According to r²SCAN-D4//ωB97X-D3(BJ), the ionizing electron–FeI2(CO)2 collision yielding a rearranged FeI2(CO) cation, neutral CO and 2 free electrons in the gas phase (remark: not checked against measurements; a ground state's spin is unsure) has a thermodynamic threshold energy at 0 K of 9.71 eV.
According to harmonic transition-state theory on rev-vdW-DF2, the reaction Rh(CH2CHCHCH2)(Cp)* → Rh(Cp)* + CH2CHCHCH2* on Rh(111) (remark: this method missed its lab check on barriers; DFT didn't follow the whole path) has a log10 of the rate constant of the forward reaction in s⁻¹ at 200 °C of 6.1, a log10 of the rate constant of the forward reaction in s⁻¹ at 300 °C of 7.3, a log10 of the rate constant of the forward reaction in s⁻¹ at 400 °C of 8.1, a log10 of the reverse rate constant in s⁻¹ at 300 °C, per site at unit coverages of 2.4 and a log10 of the reactive sticking coefficient at 300 °C of 0.0.
At the transition-state theory on optB88-vdW//r²SCAN+rVV10 level, the reaction [C5H14NSi]* + Ru(EtCp)2 → EtCp* + [C5H14NSi]Ru(EtCp)* (Ru(EtCp)2 = bis(ethylcyclopentadienyl)ruthenium) at a full inhibitor layer of (dimethylamino)trimethylsilane (bound by SiMe3(NMe2) → SiC5H14N* + ½ H2; 2.0 per nm²), less one molecule per cell, on clean Co(0001) surface (1.47 nm² periodic slab, gas held at 10 Pa) (remark: not checked against measurements; from a constrained structure, not a true saddle; with estimated vibrations) shows a log10 of the surface reaction rate constant relative to the adsorbed state, k in s⁻¹, T = 250 °C of -25.7.
At the ωB97M-V//r²SCAN+rVV10 level, the reaction H2(g) + C2H5* → H* + C2H6(g) (exchange with a surface group; the molecule's H atom bonds to the surface group's C atom, and the rest of the molecule stays on the surface) at a surface Ga atom on otherwise adsorbate-free GaN(11-20) surface (next to an H-covered N atom, in-plane cell area 1.14 nm²) (remark: not checked against measurements) shows a pre-reaction adsorption energy, negative when bound of -0.16 eV, a ΔE_rxn from the separated reactants to the separated products of -0.04 eV, a ΔE_rxn from the separated reactants to the adsorbed products, prior to desorption of -0.45 eV and a desorption energy of the gaseous product of 0.42 eV.